First-principles data

DFT (r2SCAN) predicts that the Ru_Cu–P_Cu defect pair in cubic Cu (Fm-3m) (supercell size: 108 sites) has a Ru–P interatomic distance (most energetically favourable geometry identified) of 2.33 Å. ωB97X-D3(BJ) gives gaseous Ru(PF3)4⁺ (doublet, cation of: tetrakis(trifluorophosphine)ruthenium) a distance from central Ru to ligand P of 2.284 Å, a smallest P–Ru–P bond angle of 90 deg and a widest angle at ruthenium between two Ru–P bonds of 180 deg.